Computed values

CaF2-type nickel disilicide, single ruthenium impurity atom; r2SCAN (remark: it replaces Ni; with a chemical potential of -1.05 eV for the replaced atom); impurity solution energy relative to its pure element -1.74 eV
Heusler Co₂MnSi (space group Fm-3m), single sulfur impurity atom; r2SCAN (remark: it replaces Si; with a chemical potential of -1.51 eV for the replaced atom); impurity solution energy relative to its pure element 0.61 eV
SrMnBi₂ (space group I4/mmm), single hafnium impurity atom; r2SCAN+rVV10 (remark: it replaces Mn; with a chemical potential of -0.19 eV for the replaced atom); impurity solution energy relative to its pure element 0.48 eV
fluorite-type cobalt disilicide, single chromium impurity atom; r2SCAN (remark: it replaces Si; with a chemical potential of -0.25 eV for the replaced atom); impurity solution energy relative to its pure element 0.67 eV
Pt₂Te₃ (space group R-3m), single scandium impurity atom; r2SCAN+rVV10 (remark: it replaces Te; with a chemical potential of -0.52 eV for the replaced atom); impurity solution energy relative to its pure element -1.76 eV
chromium gallium carbide (Cr₂GaC) (space group P6₃/mmc), single rhodium impurity atom; r2SCAN (remark: it replaces Ga; with a chemical potential of -0.42 eV for the replaced atom); impurity solution energy relative to its pure element -0.14 eV
YbPdIn₂ (space group Cmcm), single tin impurity atom; r2SCAN (remark: it replaces In; with a chemical potential of -0.42 eV for the replaced atom); impurity solution energy relative to its pure element -0.42 eV
CdI2-type hafnium ditelluride, single tin impurity atom; r2SCAN+rVV10 (remark: it replaces Hf; with a chemical potential of -2.89 eV for the replaced atom); impurity solution energy relative to its pure element -0.02 eV
Cr2AlC MAX phase (space group P63/mmc), dilute Hf solute; r2SCAN (remark: it replaces Cr; with a chemical potential of -0.06 eV for the replaced atom); impurity solution energy relative to its pure element -0.28 eV
TiV3N4 (space group Pm-3m), dilute Ir solute; r2SCAN (remark: it replaces V; with a chemical potential of -1.68 eV for the replaced atom); impurity solution energy relative to its pure element 3.45 eV
Co2Ge (space group Pnma), dilute B solute on Ge's site; r2SCAN (remark: with a chemical potential of -0.21 eV for the replaced atom); impurity solution energy relative to its pure element 0.32 eV
La₅Ru₃Al₂ (space group I2₁3), single germanium impurity atom; r2SCAN (remark: it replaces Al; with a chemical potential of -1.09 eV for the replaced atom); impurity solution energy relative to its pure element -1.68 eV
TaRu₇ (space group P-6m2), single platinum impurity atom; r2SCAN (remark: it replaces Ru; with a chemical potential of 0.0 eV for the replaced atom); impurity solution energy relative to its pure element -0.75 eV
cubic iron germanide, dilute B_Ge; r2SCAN (remark: with a chemical potential of 0.0 eV for the replaced atom); impurity solution energy relative to its pure element 1.05 eV
Hf₃Te₂ (space group I4/mmm), single tantalum impurity atom; r2SCAN+rVV10 (remark: it replaces Hf; with a chemical potential of -0.29 eV for the replaced atom); impurity solution energy relative to its pure element -0.02 eV
Hf3Al3N (space group Fd-3m), dilute Ag solute; r2SCAN (remark: it replaces Al; with a chemical potential of -0.55 eV for the replaced atom); impurity solution energy relative to its pure element -0.46 eV
WFe₂P₁₂ (space group Pbcn), single copper impurity atom; r2SCAN (remark: it replaces Fe; with a chemical potential of -1.81 eV for the replaced atom); impurity solution energy relative to its pure element 0.45 eV
Zr₅Sb₃S (space group P6₃/mcm), single copper impurity atom; r2SCAN (remark: it replaces S; with a chemical potential of -2.99 eV for the replaced atom); impurity solution energy relative to its pure element -0.25 eV
C40 tantalum disilicide, single titanium impurity atom; r2SCAN (remark: it replaces Ta; with a chemical potential of -1.38 eV for the replaced atom); impurity solution energy relative to its pure element -1.72 eV
TiAl3 (space group I4/mmm), dilute Nb solute; r2SCAN (remark: it replaces Ti; with a chemical potential of -1.75 eV for the replaced atom); impurity solution energy relative to its pure element -1.90 eV
CaRu₂Ge₂ (space group I4/mmm), single bismuth impurity atom; r2SCAN (remark: it replaces Ge; with a chemical potential of -1.0 eV for the replaced atom); impurity solution energy relative to its pure element 0.63 eV
Ti₂GeSi (space group P2₁/m), dilute B_Si; r2SCAN (remark: with a chemical potential of -0.27 eV for the replaced atom); impurity solution energy relative to its pure element 0.33 eV
tau-manganese aluminum (space group P4/mmm), single silicon impurity atom; r2SCAN (remark: it replaces Al; with a chemical potential of -0.6 eV for the replaced atom); impurity solution energy relative to its pure element -0.56 eV
molybdenum (Mo) (space group Im-3m), single silver impurity atom; r2SCAN (remark: it replaces Mo); impurity solution energy relative to its pure element 2.01 eV; ΔH_sol at saturation 2.01 eV; solute misfit volume 1.1 Å³ per solute atom; binding energy Eb of the most strongly bound adjacent solute–vacancy pair 0.49 eV